DFT results

Ni2Nb (#191) was studied in hybrid DFT (HSE06), where its θD^el equals 220.4 K.
PtPdNa4H4 (#65) was studied in DFT-PBEsol, where its θD^el equals 254.4 K.
Within DFT-PBEsol, Cs2Ga2As2O (C2/m) is found to have a θD^el of 219.1 K.
Within DFT (r2SCAN), β-Lu2Si2O7 is found to have a θD^el of 473.3 K.